Computed values

- 1L-HfSe$_{2}$/ZrC(100): r²SCAN+rVV10 unrelaxed W$_{sep}$ 0.733 J/m2, interface distance d 2.993 angstrom, WF of the contact 3.979 eV, vacuum level with the sheet relative to that without it 0.859 eV
- 1L-arsenene/Sb(01$\bar{1}$2): r²SCAN+rVV10 unrelaxed W$_{sep}$ 0.357 J/m2, WF of the contact 4.207 eV, vacuum level with the sheet relative to that without it 0.086 eV